First-principles data

Q: What does r2SCAN give for V4W5Mo4 [C2/m]?
A: The electronic DOS at the Fermi energy is 0.46 per eV per atom.